Calculated properties

According to r2SCAN ΔSCF, an In atom (neighbours O at 2.06, 2.10, 2.16, 2.28 and 2.29 Å; H at 1.95 Å; nearest metal Ga at 2.99 Å; 1.95 Å from the defect) at an O vacancy holding one H (charge +1; as H on metal; the missing O was bonded to 3 In and 1 Zn; nearest metals In at 2.1 Å, In at 2.1 Å, In at 2.5 Å, Zn at 2.7 Å and Ga at 3.1 Å) in amorphous InGaZnO4 generated with a cooling rate of 3 K/ps (remark: not checked against measurements; a learned potential made the glass; without the cell's charged background, about 0.2 eV higher per unit of positive charge) has a core-level In 3d binding-energy shift (relative to its element's mean in the defect-free film) of -0.31 eV.